First-principles data

PBE run on orthorhombic PbSiGe₂ (space group Pmn2₁, #31) finished: D(E) averaged from about 0.2 eV below to about 0.2 eV above E_F = 0.108 states/eV per atom
optB88-vdW run on tetragonal PtCo₂MnFe₄ (space group P4/mmm, #123) finished: magnetic moment per atom = 2.08 Bohr magnetons per atom
PBE+D3 run on monoclinic InAl₂Cu₃O₆ (space group C2/m, #12) (remark: doubtful: it includes the strain energy of another functional's geometry) finished: alloy formation enthalpy from the R3̄m parent compounds CuInO₂ and CuAlO₂ = 43.81 meV atom⁻¹
PBE run on CuBi2 (space group I4/mcm) finished: D(E) averaged from about 0.4 eV below to about 0.4 eV above E_F = 0.512 states/eV per atom
MS2 run on fluorite-type Sn₂Pt, (1 1 1) surface, 15.1 Å film (remark: doubtful: it includes the strain energy of another functional's geometry) finished: specific surface energy = 0.73 J m-2
r2SCAN run on SnTiSSe₃, atomically thin sheet finished: vacuum work function = 6.00 eV
PBEsol run on monoclinic ordered Sn₀.₂₅Ge₀.₅Si₀.₂₅O₂ (space group Pm, #6) finished: m_h* (harmonic average over directions) = 1.345 mₑ, polycrystalline shear modulus in the Voigt-Reuss-Hill approximation = 129.0 GPa, Hill-averaged Young's modulus = 326.9 GPa, Poisson's ratio (Voigt–Reuss–Hill average) = 0.267, polycrystalline P-wave velocity = 8.222 km s⁻¹, transverse wave speed c_T in a polycrystalline solid = 4.637 km s⁻¹
HSE06 run on monoclinic ordered W₀.₅Mo₀.₅S₀.₅Te₀.₅Se (space group Pm, #6) (remark: doubtful: it includes the strain energy of another functional's geometry) finished: alloy formation enthalpy from the Pmn21 parent compounds WMoSSe₃ and WMoSTe₃ = -1.115 meV atom⁻¹
SevenNet-l3i5 (machine-learned potential) run on trigonal MoHfCN (space group P3m1, #156) (remark: without LO-TO splitting) finished: highest-frequency Γ mode without LO–TO splitting = 684 cm^-1
PBE run on monoclinic ZnMg₂O₃ (space group C2/m, #12) finished: calculated E_g (direct) = 3.057 eV
PBE run on delta′-niobium mononitride, (101̄0) surface, 10.2 Å film (remark: doubtful: it includes the strain energy of another functional's geometry) finished: specific surface energy = 2.34 J m-2
PBE+D3 run on tetragonal ordered AlSb₀.₅As₀.₅ (space group P4̄m2, #115), Sn-for-Al substitution (SnAl), 1 in 16 (remark: doubtful: it includes the strain energy of another functional's geometry) finished: substitution energy E_sub = 1.26 eV
PBE run on orthorhombic ordered PbHf₀.₅Ti₀.₅O₃ (space group Amm2, #38) (remark: doubtful) finished: a-axis length = 4.045 Å, unit-cell parameter b = 8.042 Å, c-axis length = 8.554 Å
PET-OMAD-S (machine-learned potential) run on rhombohedral AlIn₆P₅As₂ (space group R3m, #160) finished: elastic constant C44 = 26.08 GPa
MACE-MPA-0 (machine-learned potential) run on monoclinic Al₃As₂PO₁₂ (space group C2, #5) finished: transverse wave speed c_T in a polycrystalline solid = 3.117 km s⁻¹, θ_D from the mean sound velocity = 416.3 K
PBE run on trigonal ordered Ge₀.₆₂₅Si₀.₃₇₅ (space group P3m1, #156), neutral Ge on the Si site (GeSi) (site 2 of 3), 32-atom cell finished: calculated largest spacing between adjacent energy levels near the Fermi level = 0.301 eV, calculated E_LUMO − E_HOMO = 0.301 eV